crystal & space group & functional & result \\
\hline
MoThB4 & Cmmm & r2SCAN meta-GGA & average QTAIM atomic volume of Th 18.5 Å³; average QTAIM atomic volume of Mo 13.5 Å³; average QTAIM atomic volume of B 9.1 Å³ \\
Rh4MnHf5 & P4/mmm & r2SCAN meta-GGA & average QTAIM atomic volume of Hf 13.5 Å³; average QTAIM atomic volume of Mn 17.4 Å³; average QTAIM atomic volume of Rh 21.0 Å³ \\
Ag2SrF8 & I-4 & r2SCAN meta-GGA & average QTAIM atomic volume of Ag 14.6 Å³; average QTAIM atomic volume of Sr 16.6 Å³; average QTAIM atomic volume of F 14.0 Å³ \\
SnAgAu2 & Fm-3m & r2SCAN meta-GGA & average QTAIM atomic volume of Au 21.1 Å³; average QTAIM atomic volume of Ag 16.6 Å³; average QTAIM atomic volume of Sn 18.2 Å³ \\
La4ScTe7 & Cm & r²SCAN+rVV10 & average QTAIM atomic volume of La 23.8 Å³; average QTAIM atomic volume of Sc 12.5 Å³; average QTAIM atomic volume of Te 43.2 Å³ \\
MgAc2Yb & Fm-3m & r2SCAN meta-GGA & average QTAIM atomic volume of Yb 35.8 Å³; average QTAIM atomic volume of Ac 40.9 Å³; average QTAIM atomic volume of Mg 31.4 Å³ \\
RbCmCl4 & P-1 & r²SCAN+rVV10 & average QTAIM atomic volume of Rb 27.6 Å³; Bader basin volume averaged over Cm sites 19.0 Å³; average QTAIM atomic volume of Cl 31.7 Å³ \\
C6H10N2O4 & Ibam & r²SCAN+rVV10 & average QTAIM atomic volume of C 8.4 Å³; average QTAIM atomic volume of H 3.0 Å³; average QTAIM atomic volume of O 15.2 Å³; average QTAIM atomic volume of N 14.4 Å³ \\
ThCr2Si2-type Ir2TbSi2 & - & r2SCAN meta-GGA & average QTAIM atomic volume of Tb 15.7 Å³; average QTAIM atomic volume of Ir 21.3 Å³; average QTAIM atomic volume of Si 11.9 Å³ \\
zinc titanium nitride (ZnTiN2) & I-42d & r2SCAN meta-GGA & average QTAIM atomic volume of Zn 10.9 Å³; average QTAIM atomic volume of Ti 8.4 Å³; average QTAIM atomic volume of N 14.3 Å³ \\
Pd3Hf2Mg & P-3m1 & r2SCAN meta-GGA & average QTAIM atomic volume of Mg 5.8 Å³; average QTAIM atomic volume of Hf 14.0 Å³; average QTAIM atomic volume of Pd 23.9 Å³ \\
ScBiNa2S4 & P2/m & r2SCAN meta-GGA & average QTAIM atomic volume of Na 9.4 Å³; average QTAIM atomic volume of Bi 20.9 Å³; average QTAIM atomic volume of Sc 10.5 Å³; average QTAIM atomic volume of S 31.6 Å³ \\